Calculated properties

Compound, Symmetry, Method, Result
Li2VF4, Imma, r2SCAN+U, ΔE_hull 28 meV/atom; density 3.16 g/cm^3
Cs2RbPa2O7, I4/mmm, DFT (r2SCAN), absolute value of eQV_zz/h at the rubidium nucleus 0.985 MHz; max. NQR freq. (Rb) 0.493 MHz
Ca2MgNi2, Immm, DFT (r2SCAN), C_abs/V of a small sphere in water (400–700 nm) 19 μm²/μm³; C_abs/V of a small sphere in water (700–1350 nm) 6.6 μm²/μm³
Ra2La4CuPtO10, Cmmm, DFT (r2SCAN), magnetic moment per atom 0.06 Bohr magnetons per atom
Zn3BeO4, I-42m, DFT (r2SCAN), ΔE(VB1–VB2) 0.00 eV
Ca8Ir2Cu, Cm, DFT (r2SCAN), average volume per atom 29.5 Å^3/atom
MgV4GaC2, P-6m2, DFT (r2SCAN), unscreened intraband plasma energy 2.72 eV; unscreened plasma energy (minimum over polarisation directions) 1.44 eV; lowest bulk plasmon energy 13.24 eV; total solar absorptance of an opaque surface 46 %; visible light transmittance of a 10 nm film 24 %; spectral width of the indefinite-permittivity range 0.00 eV
Ba2Mg2B2TeO10, Cmce, DFT (r2SCAN), Vzz(Te) 25.7 ×10²¹ V/m²; asymmetry parameter of the electric field gradient at Te 0.04
SrRhGeN, P4/nmm, DFT (r2SCAN), formation energy per atom -0.84 eV per atom
NaAgCaBr4, Imma, r2SCAN+rVV10, formation energy per atom -1.60 eV per atom
W2Ir9Pd, P4/mmm, DFT (r2SCAN), Drude plasma energy ħΩ_p 5.16 eV; root-mean-square Fermi velocity 5.19 ×10⁵ m/s; resistivity–mean free path product (ρλ) 10.3 ×10⁻¹⁶ Ω m²; smallest principal plasma frequency 3.51 eV; largest intraband plasma frequency 5.81 eV; best-axis ρλ 8.19 ×10⁻¹⁶ Ω m²
La6OsO12, R-3, DFT (r2SCAN), number of electrons in occupied 2p states per O atom 4.8; barycentre of the filled part of the O 2p band referenced to the valence band edge Ev -2.63 eV